Calculated properties

Q: What does BEEF-vdW give for substitutional Sb on the Sn site (Sb<sub>Sn</sub>) (site 3 of 3) in orthorhombic BiSn<sub>3</sub>Cu<sub>4</sub> (Pmm2) (8.33% Sb)?
A: The mean density of states in a window of roughly ±0.4 eV centred on E<sub>F</sub> is 0.382 states/eV per atom.

Q: What does DFT-LDA give for orthorhombic Cd3PbSSeTe2 (Fmmm, orthorhombic)?
A: The mean density of states in a window of roughly ±0.4 eV centred on E<sub>F</sub> is 0.261 states/eV per atom.

Q: What does r2SCAN meta-GGA give for tetragonal ordered Ta<sub>0.125</sub>Nb<sub>0.875</sub> (I4/mmm)?
A: The mean density of states in a window of roughly ±0.4 eV centred on E<sub>F</sub> is 1.377 states/eV per atom.

Task: estimate the r2SCAN meta-GGA result for triclinic Tl<sub>2</sub>Cs<sub>2</sub>Te<sub>2</sub>S (P-1).
Answer: mean density of states in a window of roughly ±0.4 eV centred on E<sub>F</sub> 0.305 states/eV per atom

Task: estimate the DFT (PBEsol) result for LaYAgAl (P4mm).
Answer: mean density of states in a window of roughly ±0.4 eV centred on E<sub>F</sub> 0.735 states/eV per atom

Task: estimate the r²SCAN+SOC result for substitutional Ag on the Pd site (Ag<sub>Pd</sub>) (site 3 of 4) in tetragonal Al<sub>2</sub>Pd<sub>9</sub>Ti (P4/mmm) (1 in 36).
Answer: mean density of states in a window of roughly ±0.4 eV centred on E<sub>F</sub> 0.541 states/eV per atom

Task: estimate the r2SCAN meta-GGA result for 1T-SiTe<sub>2</sub>.
Answer: mean density of states in a window of roughly ±0.4 eV centred on E<sub>F</sub> 0.373 states/eV per atom

Task: estimate the r²SCAN+D3(BJ) result for substitutional Ir on the Ru site (Ir<sub>Ru</sub>) in monoclinic RuCaSr<sub>2</sub>O<sub>6</sub> (P2<sub>1</sub>/c) (1 in 4).
Answer: mean density of states in a window of roughly ±0.4 eV centred on E<sub>F</sub> 0.298 states/eV per atom, spin polarization P close to the Fermi level 97.32 %, total spin magnetic moment of the cell 9 Bohr magnetons and largest atomic spin magnetic moment 1.279 Bohr magnetons